HfNbO4 (space group P-4m2, tetragonal), +2% strain along [001], no Poisson relaxation; PBE; electronic density of states near the Fermi level (within about 0.2 eV): 0.652 states/eV per atom
α-stannous oxide (space group P4/nmm, tetragonal), +0.8% biaxial strain parallel to (100); LDA; electronic density of states near the Fermi level (within about 0.2 eV): 0.050 states/eV per atom; E(ε) − E(0): 0.248 meV atom⁻¹; mean in-plane normal stress in the tension-positive convention: 0.325 GPa